DFT results

Within LAK on r2SCAN geometries, a Ga atom (neighbours O at 1.79, 1.85, 1.86 and 1.94 Å; nearest metal Zn at 2.76 Å; 1.73 Å from the defect) at an O vacancy (charge +2; the missing O was bonded to 2 In and 1 Ga; nearest metals Ga at 1.7 Å, In at 2.5 Å, In at 2.7 Å, Zn at 3.1 Å and In at 3.4 Å) in amorphous InGaZnO4 of low density (4.75 g/cm³) (remark: such values missed their lab check; a learned potential made the glass) is found to have a quadrupole interaction constant C_Q of the ⁷¹Ga nucleus of 24.6 MHz and an EFG asymmetry parameter η of 0.46.